DFT results

- VSiCSn (Pmm2): optB88-vdW theoretical band gap 0.0 eV
- intermetallic ZrScGa4 (P6/mmm): BEEF-vdW density of states within about 0.2 eV of the Fermi level 0.321 states/eV per atom
- O7Si2Ti2 (C2/m), +0.75% uniaxial deformation along [010]: LDA density of states within about 0.4 eV of the Fermi level 0.577 states/eV per atom, spin polarisation near the Fermi level 42.12 %, largest spin moment on one atom 0.604 μB
- intermetallic Zr5CdPb3 (P6_3/mcm), (0001) biaxial strain, ε = +0.5%: r²SCAN volume 23 Å³/atom
- Mn8C (manganese carbide) (Fm-3m): GGA-PBEsol (remark: doubtful) lowest optical phonon at the zone centre (negative if imaginary) 105.9 cm⁻¹
- xenon (Im-3m): HSE06+D3 volume 73 Å³/atom
- ordered MoSe1.25Te0.75 (P3m1): MACE-MPA-0 (machine-learned potential) (remark: doubtful: it includes the strain energy of another functional's geometry) energy of formation -0.5 eV/atom
- InGaTe3 (R3m): optB88-vdW density of states within about 0.2 eV of the Fermi level 0.344 states/eV per atom
- intermetallic FeCoSn4 (I422): MVS density of states within about 0.2 eV of the Fermi level 0.598 states/eV per atom, spin polarisation near the Fermi level -47.03 %, largest spin moment on one atom 2.309 μB
- HfMoCo2Si4 (Pmmm): GGA-PBEsol volume 13 Å³/atom
- Mo3Te4 (molybdenum telluride) (R-3): LDA (remark: doubtful: it includes the strain energy of another functional's geometry) energy of formation -0.2 eV/atom
- V2CuSi (vanadium copper silicide) (Ama2): RPA@r2SCAN energy of formation -0.1 eV/atom
- CdCrF6 (cadmium chromium fluoride) (R-3), at the lattice parameters of CdMoF6: HSE net moment 0.2 μB/atom
- As5BGa6N2 (Cm): PET-OMat-S (machine-learned potential) lowest optical phonon at the zone centre (negative if imaginary) 52.13 cm⁻¹
- BrITeZr (R3m): PET-OMat-S+D3(BJ) (machine-learned potential) lowest optical phonon at the zone centre (negative if imaginary) 64.14 cm⁻¹
- CdLa5S8 (cadmium lanthanum sulfide) (I-4): r2SCAN+SOC density of states within about 0.4 eV of the Fermi level 0.338 states/eV per atom
- PbGeSeO6 (P312): HSE theoretical smallest direct gap 3.770 eV, hole mass (harmonic mean over directions) 0.564 m_e
- Ba2SrMoO6 (barium strontium molybdenum oxide) (Fm-3m): r²SCAN shear modulus (Hill average) 41.54 GPa, Young's modulus (Hill average) 111.2 GPa, elastic constant C11 238.5 GPa, elastic constant C12 53.05 GPa, elastic constant C44 22.61 GPa
- Zr5SSe9 (P3m1), -3% biaxial strain in the (0001) plane: r2SCAN+D3(BJ) theoretical smallest direct gap 1.077 eV
- V2GaC (P63/mmc), +1.2% biaxial strain in the (10-10) plane: HSE theoretical band gap 0.0 eV
- C4H4I2 (P-1): r2SCAN+D4 (remark: doubtful) hole mass (harmonic mean over directions) 2.862 m_e
- Pd6PbSb (C2/m), C2/m order: MACE-MPA-0 (machine-learned potential) volume 17 Å³/atom
- ordered Fe3Al0.5Ga0.5Si2 (P6/mmm): GGA-PBEsol elastic constant C13 90.60 GPa, elastic constant C33 338.7 GPa, elastic constant C44 92.52 GPa, largest spin moment on one atom 1.458 μB, Poisson's ratio (Hill average) 0.257, longitudinal speed of sound in a polycrystal 7.473 km/s
- Cu3InSe6 (copper indium selenide) (Cmmm): BEEF-vdW volume 23 Å³/atom